Simulation summary

With PET-OMAD-S (machine-learned potential), we obtain for Hf2CN4 (P-3m1, no. 164) a c44 of 9.43 GPa, a polycrystalline Poisson's ratio ν (Hill average) of 0.421, a polycrystalline longitudinal sound velocity of 5.037 km/s, a polycrystalline transverse sound velocity of 1.863 km/s and a Debye temperature from elastic constants of 274.4 K.
Calculations on ordered Al0.5In0.5P0.25As0.25Sb0.5 (Fmm2, no. 42) with HSEsol yield an average volume per atom of 27 Å³/atom.
Calculations on RbErTe2 (R-3m, no. 166) with HSE06 hybrid DFT yield a maximum local spin moment of 3.013 μB.
Calculations on In5Ga3P8 (R3m) with BEEF-vdW yield a calculated electronic band gap of 0.7 eV.